Calculations on an ordered monolayer of the carboxylic acid C19H38O2 (R-COOH → RCOO* + ½ H2, R = octadecyl) on clean Cu(111) (packing density 4.55 molecules/nm², 1 per supercell) with rev-vdW-DF2 yield a gauche defect count of the molecular tails of 0 per cell, a ⟨N_bonds⟩ (molecule–surface) of 2 per molecule and an average length of the bonds between the molecule's oxygen and surface copper of 1.99 Å.